Simulation summary

| Crystal | System | Method | Remark | Closest-neighbor bond length of the La atom, to O [Å] | Charge state of the La atom by Bader charge partitioning [e] |
|---|---|---|---|---|---|
| La on the Ru sublattice in an amorphous Al2O3 stack with Ru(0001) electrodes on both sides | in the electrode's outer plane at interface 1, at a site bonded to 1 O + 9 Ru, 10.5×10¹³ per cm² | r²SCAN | one site in one model | 2.200 | 1.43 |